{"compound": "F-43m phase of GaP with S-for-P substitution at 6.25% of the P positions (doping level 1.5×10²¹ cm⁻³)", "system": "neutral dopants in a periodic supercell, undoped r2SCAN lattice parameters, without SOC", "method": "LAK on r2SCAN geometries", "remark": "not checked against measurements", "band velocity renormalization v/v_undoped at the Fermi surface (corrected for Brillouin-zone folding)": 0.98, "unfolded spectral weight at the Fermi wave vector k_F [%]": 86, "S character of the band at the Fermi surface [%]": 5.1, "projected weight of the undoped band on the atom to be replaced, at the Fermi surface [%]": 2.5}
{"compound": "amorphous In-Zn oxide (In:Zn = 1:2)", "system": "O atom (neighbours Zn at 1.86 Å (which has 4 O), In at 2.04 Å (6 O), In at 2.17 Å (5 O); 2.55 Å from the defect) at interstitial H (charge -1; as H on metal; nearest metals In at 1.9 Å, In at 2.0 Å, Zn at 2.8 Å, In at 2.9 Å and Zn at 3.1 Å)", "method": "r²SCAN", "remark": "not checked against measurements; a learned potential made the glass; usually not the lowest form at this charge; without the cell's charged background, about 0.2 eV higher per unit of positive charge; with the core hole its sign may differ", "O 1s BE shift (initial state only) vs. mean O BE of the defect-free film [eV]": -0.54, "O 1s binding energy shift in the initial-state approximation, relative to the same atom without the defect [eV]": -0.87}
{"compound": "fluorinated alpha-Al₂O₃(0001), 15.3 F/nm²", "system": "ligand transfer F* + AlCl(CH3)2 → CH3* + AlFCl(CH3), which hands CH3 to a top Al atom (originally bonded to 3 O and 3 F; already with 2 CH3 in place of as many F), 1.37 nm² slab cell", "method": "rev-vdW-DF2//r2SCAN+rVV10", "remark": "not checked against measurements", "ΔE_ads before reaction (negative if bound) [eV]": -0.41}
{"compound": "SiHCl₃* → SiCl₃* + H* on Br-precovered, Si-terminated tetragonal MoSi₂(112) (6.5 Br/nm²)", "system": "slab cell with a surface area of 1.24 nm²", "method": "harmonic transition-state theory on rev-vdW-DF2", "remark": "this method missed its lab check on clean surfaces' barriers; the layer has a lower arrangement that the search missed; the surface itself rearranges; counts from the reactant's rearranged layer; the top may be too high, as its layer is in a higher form than the reactant's; may be too fast, as any rise to the separated fragments isn't counted", "log₁₀ of the reaction probability per gas-surface collision at 300 °C, without blocking by the layer": -15.2}
{"compound": "monoclinic gallium oxide", "system": "Hf_Ga-Fe_Ga associate, charge +1, spin 5/2, on the Ga site with 6 O at a mean 2.00 Å and the Ga site with 6 O at a mean 2.00 Å, about C1 symmetry, nucleus: O with 2 Ga at 1.84 to 1.95 Å and 1 Fe at 1.92 Å, 1.92 Å from the atom with the most spin", "method": "r2SCAN on HSE06 geometries", "remark": "in a test radical the isotropic part was over 25% off the all-electron value", "¹⁷O A_iso [MHz]": -16.4, "anisotropic ¹⁷O hyperfine coupling constant b (A∥ = a + 2b) [MHz]": -2.61}
{"compound": "β-Si3N4", "space_group": "P63/m", "system": "Mg on Si's site next to Ti on Si's site, net spin 0 μB at charge 0 and 1 μB at charge -1, in a metastable form at charge -1", "method": "DD-r2SCAN", "remark": "one vibration describes it poorly; the carrier changes its orbital on the way; from an extrapolated curve; such barriers missed their lab check, and real ones can be far lower", "Marcus electron-capture barrier, q = 0 [eV]": 0.85, "E_b (Marcus), hole capture, q = -1 [eV]": 0.16}
{"compound": "arsenic triselenide", "space_group": "C2/m, #12", "system": "point defect Coᵢ", "method": "r2SCAN+rVV10 with HSE06 band edges", "remark": "a lower state may be missing; a further charge may be stable; a charge may not be stable; this method missed its lab check", "q_max (stable charge states) [e]": 3, "lower limit of the stable charge states [e]": -1}
{"compound": "reaction Mo(CH2CHCH2)Cp(CO)2* + O* → Mo(CH2CHCH)Cp(CO)2* + OH* on Mo(110) precovered with 4.6 O per nm²", "system": "slab cell with a surface area of 1.75 nm²", "method": "rev-vdW-DF2", "remark": "this method missed its lab check on clean surfaces' barriers", "activation barrier from reactants adsorbed at infinite separation [eV]": 1.56}
{"compound": "distorted, bare (100) slab of cubic TaN", "system": "N atom (bonded to 2 C and Si) of intact adsorbed SiH(NMe2)3, adsorbed at an areal density of 0.65/nm²", "method": "RPBE ΔSCF on r2SCAN+rVV10 geometries", "remark": "its lab check passed, but had no case like this; the thin slab distorts; the surface is metastable, as it has a lower form; the slab is probably too thin, so it may be 0.4 eV off; the hole is probably overscreened in this small cell", "N 1s binding energy (referenced to the Fermi level, calibrated to one measured line) [eV]": 399.39, "E_B(N 1s) − E_B(substrate N 1s) [eV]": 0.94}
{"compound": "BN", "space_group": "F-43m", "system": "Si on B's site next to Si on B's site, charge +1, spin 1/2, about C2v symmetry, nucleus: N with 2 B at 1.52 Å and 2 Si at 1.71 Å, 1.71 Å from the atom with the most spin", "method": "HSE", "¹⁴N A-tensor eigenvalue of smallest magnitude [MHz]": 36.1, "intermediate-magnitude principal value of the ¹⁴N hyperfine tensor [MHz]": 36.6, "largest-magnitude principal component of the nitrogen-14 hyperfine interaction [MHz]": 49.4, "core-polarization contribution to the ¹⁴N isotropic hyperfine coupling constant [MHz]": -3.33}
{"compound": "the gas-phase protolysis Ti(NH2)CpCl2 + NH3 → Ti(NH2)2CpCl + HCl", "method": "ωB97M-V//ωB97X-D3(BJ)", "remark": "this method missed its lab check on activation energies", "enthalpy change at 298 K from the separated reactants to the singlet activated complex of step 1 of 2 [kJ/mol]": 51.2}
{"compound": "reaction SiF* + H* → HF* + Si* on Si-terminated ZrSi2(021) (axes c < a < b)", "method": "RPBE//rev-vdW-DF2", "activation barrier from reactants adsorbed at infinite separation [eV]": 2.35}
{"compound": "Ge(110), with one H on each top Ge atom", "system": "etch step (*Ge)(*GeH)GeCl2 → the surface without it + GeCl2(g) (GeCl2 leaving; once the site has reacted with 1 HCl), 1.36 nm² cell", "method": "transition-state theory on HSE06-D3(BJ)//r2SCAN+rVV10 with a ωB97M-V cluster correction", "remark": "r2SCAN+rVV10 missed its lab check on barriers", "log₁₀ k at 25 °C (barrier crossing, k in s⁻¹)": -7.1, "log₁₀ k at 250 °C (barrier crossing, k in s⁻¹)": 2.0, "log₁₀ k at 600 °C (barrier crossing, k in s⁻¹)": 6.9}
{"compound": "dissociation of adsorbed SiClI into adsorbed SiCl and I on Ni/Si-terminated NiSi(010) (b < a < c setting)", "method": "harmonic transition-state theory on rev-vdW-DF2", "remark": "this method missed its lab check on barriers", "log10(k_f/s⁻¹) at 200 °C": 10.7, "log10(k_f/s⁻¹) at 300 °C": 11.1, "log10(k_f/s⁻¹) at 400 °C": 11.3, "log₁₀(k_−1/s⁻¹), reverse step, per site with θ = 1 for each reacting adsorbate, T = 300 °C": 7.6}
{"compound": "InF₃(011̄2) facet", "system": "ligand transfer F* + AlCl(CH3)2 → Cl* + AlF(CH3)2, which hands Cl to a top In atom (originally bonded to 6 F; already with 1 Cl in place of as many F), 1.17 nm² slab cell", "method": "HSE06-D3(BJ)//r2SCAN+rVV10", "remark": "not checked against measurements", "energy of the most strongly bound state found relative to the separated reactants [eV]": -2.59}
{"compound": "SiO₂ (amorphous, OH coverage 4.1 nm⁻²)", "system": "reaction (O)2ZrCl2* + H2O → (O)2ZrCl(OH)* + HCl (co-reactant's ligand exchange; following O-H* + ZrCl4 → O-ZrCl3* + HCl and then O-H* + O-ZrCl3* → (O)2ZrCl2* + HCl; the grafted Zr is bonded to two O and one OH of the surface), A_cell = 1.45 nm²", "method": "HSE06-D3(BJ)//r2SCAN+rVV10", "remark": "one patch of a glass that a learned potential made", "calculated HOMO–LUMO gap of the thin slab before reaction (including surface states) [eV]": 6.57, "E_HOMO − E_vac of the slab before the reaction step [eV]": -9.19, "slab LUMO energy relative to vacuum before the reaction step [eV]": -2.61, "calculated thin-slab band gap including surface states at the transition state [eV]": 6.48, "calculated electronic gap of the thin slab model with its surface states following the reaction and release of any volatile product [eV]": 7.05, "highest occupied level of the slab relative to the vacuum level after the reaction and removal of any gaseous product [eV]": -9.15}
{"compound": "α-quartz germanium dioxide", "space_group": "P3₁21, #152", "system": "Hᵢ-Va_Ge associate, charge 0, spin 1/2, about C1 symmetry, nucleus: Ge with 4 O at 1.73 to 1.78 Å, 1.78 Å from the atom with the most spin", "method": "HSE", "remark": "the isotropic part lacks core polarization", "⁷³Ge hyperfine principal value A_1 (ordered by increasing magnitude) [MHz]": 23.7, "⁷³Ge hyperfine principal value A_2 (ordered by magnitude) [MHz]": 24.3, "principal component of A(⁷³Ge) with the largest absolute value [MHz]": 25.4}
{"compound": "Fd-3m Ge_(1−x)Se_x with x = 0.781% (3.4×10²⁰ substitutional Se atoms per cm³)", "system": "neutral dopants in a periodic supercell, undoped r2SCAN lattice parameters, without SOC, CBM taken at L", "method": "r²SCAN", "remark": "not checked against measurements; its carriers are neither clearly free nor bound", "Γ-valley offset from the conduction band edge in the undoped material [eV]": -0.062, "change from undoped to doped in the band-edge-referenced energy of the conduction valley at k = 0 [eV]": -0.011, "Δ-valley energy at 0.81 Γ–X relative to the CBM (undoped) [eV]": 0.346}
{"compound": "TiB2", "space_group": "P6/mmm", "system": "C trapped at a vacancy of Ti, C next to 3 B, host B displaced off the lattice sites", "method": "RPBE on rescaled r2SCAN geometries", "remark": "not checked against measurements", "binding energy E_b between the vacancy and the C interstitial (zero-point vibrations omitted, positive if binding is favourable) [eV]": 3.45, "C–vacancy binding energy (relative to interstitial C, positive for attraction, with r2SCAN ZPE correction) [eV]": 3.49}
{"compound": "4H-SiC(0001), with one OH on each top Si atom", "system": "ordered monolayer of the aminosilane C15H36N2Si (O-H* + R-SiMe2(NMe2) → O-SiMe2R* + HNMe2, R = 11-aminoundecyl), 3.05 molecules/nm², 1 per cell", "method": "r2SCAN+rVV10 on rev-vdW-DF2 geometries", "remark": "this kind of calculation missed its lab check; on the hexagonally stacked one of this polytype's two terraces; such changes were mostly too negative; the uncoated slab has two close forms, which differ in work function", "surface-dipole contribution to the work function change on coating (vacuum-level step, no band bending) [eV]": -0.57}
{"compound": "vitreous HfAl₂O₅", "system": "reaction Hf-O + HCl → Hf-Cl + H-O of one molecule with one Hf-O bond, at a representative 2.27 Å Hf–O bond, with the attacked Hf coordinated by 7 O, and the leaving O by 3 Al and 1 Hf at 79°, 100° and 125° to that bond", "method": "r2SCAN+rVV10", "remark": "a learned potential made the glass; other bonds change too; the molecule falls apart with no barrier", "zero-point energy correction to the reaction energy (relative to the free gas and the empty glass) [eV]": 0.19}
{"compound": "AlN with dual cation substitution by Zn (8.33%) and Ti (8.33%) in the layered-hexagonal (h-BN-type) phase, layers held planar", "system": "lattice-matched in plane to wurtzite (0001), biaxially strained by -1%, one SQS supercell (Al₄₀Zn₄Ti₄N₄₈)", "method": "LDA", "remark": "not checked against measurements", "cell parameter a [Å]": 3.088, "unit-cell edge c [Å]": 4.464}
{"compound": "tetragonal SrTiO3", "space_group": "I4/mcm", "system": "Re on Ti's site, net spin 1 μB at charge +2 and 2 μB at charge +1", "method": "r²SCAN", "remark": "depends on the cell's size; may include a distortion of the host itself; such values missed their lab check", "FWHM at 0 K of the luminescence from hole capture by a centre of charge +1 [eV]": 0.49}
{"compound": "SiH2I adsorbed on Si-terminated NbSi2(10-12) precovered with 16.3 F per nm²", "system": "1.53 nm² cell", "method": "rev-vdW-DF2", "remark": "the surface itself rearranges; the layer rearranges into a higher form than its reference, and a lower one may exist; an adsorbed state may be short-lived; the layer has a lower arrangement that the search missed; may include a further rebuilding of the surface", "q_Bader(ads) [e]": 0.17, "adsorption-induced work function change [eV]": -0.26, "upper end of the adsorbate's harmonic vibrational spectrum [cm-1]": 2158}